| Compound | Case | Method | Remark | Result |
|---|---|---|---|---|
| substrate-free Hf₀.₅Zr₀.₅O₂ film 5 cation layers thick, cut parallel to the (101) plane of the tetragonal P42/nmc crystal | bare slab biaxially strained by +3%, Hf and Zr on alternating cation planes, indices based on a 3.6 × 3.6 × 5.2 Å unit cell | one-shot HSE06 on r2SCAN+rVV10 orbitals and geometries | not checked against measurements | energy of the equally strained crystal that it was cut from relative to the bulk monoclinic (P21/c) phase without strain 162.2 meV per cation |
| H-terminated Si(100)-(2×1), one H per dimer atom | etch step (*Si)2SiCl2 + HCl(g) → (*Si)SiCl3 + *SiH (HCl breaking the Si-Si back bond; once the site has reacted with 1 HCl), lateral cell area of 1.18 nm² | ωB97M-V//r2SCAN+rVV10 | r2SCAN+rVV10 missed its lab check on barriers; a higher saddle may lie on the way; a lower path may exist; other bonds change too | activation barrier (from the adsorbed state) 1.99 eV; transition-state energy (relative to the separated reactants) 1.83 eV; reverse barrier (from an intermediate) 1.57 eV |
| H interstitial in amorphous In-Ga-Zn-O (In:Ga:Zn = 2:1:2) | charge -1, hydroxyl O bonded to Zn at 2.06 Å and In at 2.17 and 2.36 Å, next O at 1.68 Å from H | DFT-r2SCAN | a learned potential made the glass; this method's wavenumbers just missed their lab check | harmonic O-H stretch wavenumber 3130 cm-1; O-H bond length 0.993 Å; Bader charge of H 0.60 e |
| Ga_Nb in NbSi₂(101̄2) (Si-terminated, site depth 0.7 Å) | - | rev-vdW-DF2 | this method missed its lab check on pure metals | substitution energy (Ga taken from gaseous GaH3 minus 3/2 H2, Nb returned to solid Nb) 0.03 eV; segregation energy (from the like site 4.1 Å deep, negative if this site is favored) -2.32 eV |
| hydroxylated monoclinic ZrO2(-111), with 4.5 bridging OH per nm² | reaction Mo(NMe2)4 → Mo(NMe2)3* + NMe2* (with further changes of bonds; Mo(NMe2)4 = tetrakis(dimethylamido)molybdenum), 1.33 nm² cell | HSE06-D3(BJ)//r2SCAN+rVV10 | r2SCAN+rVV10 missed its lab check on barriers; a lower path may exist; includes a rearrangement of the surface; its electronic state is in doubt | activation barrier (from the adsorbed state) 1.40 eV |
| the gas-phase reaction InH3(CO) → InH3 + CO | - | a collision-limit estimate on CCSD(T)//PBE0-D3(BJ) | not checked against measurements; at the collision or kT/h limit | log10 of an upper bound on the high-pressure rate constant in s⁻¹ (200 °C) 13.0; log10 of an upper bound on the high-pressure rate constant in s⁻¹ (300 °C) 13.1 |
| a 5-atom Rh cluster on α-cristobalite SiO2(101) with 4.9 Cl per nm² | lowest form found, unreacted with the surface | DFT-PBEsol | the same calculation in r2SCAN+rVV10 missed its lab check; may include a change of the surface itself; rests on an intact structure that is metastable against reacting with the surface; a cluster reacted with the surface in this method; the flat form isn't level | binding energy per atom against isolated adatoms (positive if bound) 1.60 eV; energy to detach one atom as an isolated adatom 2.52 eV; energy per atom relative to the bulk metal 2.81 eV; binding energy per atom against free atoms (positive if bound) 3.87 eV; energy to split into adsorbed clusters of 3 and 2 atoms 5.10 eV |
| hydroxylated (1̄11) surface of monoclinic HfO₂ with 2.3 terminal OH/nm² and 2.3 bridging OH/nm² | band of the O-H stretch of weakly hydrogen-bonded OH bonded to two Hf (one mode per cell) at the reacting site after the step OH* + aniline → NHPh* + H2O, lateral cell size 1.3 nm² | DFT-PBEsol | such values missed their lab check in r2SCAN+rVV10; the product may have lower forms | harmonic wavenumber 3329 cm-1 |